According to PBE0-D3(BJ), the gas-phase reaction ZnMe(nPr) → ZnMe + nPr has a R(Zn-C_LG) in the reactant, LG = leaving group of 1.942 Å, a total WMBO to the leaving ligand of 0.55, a relaxed force constant of the breaking bond of 216 N/m, a net charge on the dissociating ligand in the undissociated reactant from Bader analysis of -0.39 e and an electronic dissociation energy to frozen fragments of 325 kJ/mol.